First-principles data

With SOGGA, we obtain for I2Br (C2) (+1% uniaxial strain along [100]) a calculated smallest direct gap of 1.522 eV.
With WC, we obtain for ordered YAl1.5In0.5N3 (P1) a calculated smallest direct gap of 2.170 eV.
With mTASK, we obtain for RbYIn2Br6 (R3) a calculated smallest direct gap of 5.077 eV.
Calculations on Ag2PbS3 (Cmc21) with MS-B86bl (remark: doubtful: the gap is so narrow that the bands may be crossed or inverted) yield a calculated smallest direct gap of 0.046 eV.
Calculations on Zn3Ga2Se6 (R3) (+2% biaxial strain in the (10-10) plane, other dimensions held) with DFT-HSE06 yield a calculated smallest direct gap of 2.143 eV.
With DFT (LDA), we obtain for a 2D form of lead diiodide (-1% biaxial strain in its plane) a calculated smallest direct gap of 2.889 eV.
Calculations on Te (R-3) (at 0.5 GPa) with PBEsol+D3 yield a calculated smallest direct gap of 0.695 eV. In the lab, Te (P3121) at ambient pressure shows a band gap of 0.33 eV (0 K).
Calculations on TiSTe (P3m1) (+3.6% biaxial strain in the (0001) plane, other dimensions held) with DFT-r2SCAN (remark: doubtful: the gap is so narrow that the bands may be crossed or inverted) yield a calculated smallest direct gap of 0.338 eV.